Calculated properties

| formula | symmetry | system | theory | calculated band gap [eV] |
|---|---|---|---|---|
| LiYSeTe | P3m1 | - | HSE | 2.5 |
| TlAlCl2F4 | C2/m | in the TlGaCl2F4 lattice | CAM-B3LYP | 6.0 |